First-principles data

Crystal & Space group & System & Functional & Remark & Result \\
\hline
LaKS$_4$(110) surface & P4/nbm & - & r2SCAN+rVV10 & may be polar & E$_{surf}$ 1.01 J m⁻² \\
Pr2PtZn & P21/m & (010) surface & RPA, on RPBE's structures & - & CO adsorption energy (RPA) -1.61 eV \\